First-principles data

* Mg<sub>5</sub>In in Cmmm, #65, neutral magnesium vacancy defect (Vac<sub>Mg</sub>) (site 3 of 3), 36-atom cell: GAM near-Fermi-level density of states (DOS, window half-width ≈ 0.4 eV) 0.456 states/eV per atom
* Pd<sub>3</sub>Al(101) surface in I4/mcm, #140, 8.9 Å film: DFT (PBEsol) work function 4.92 eV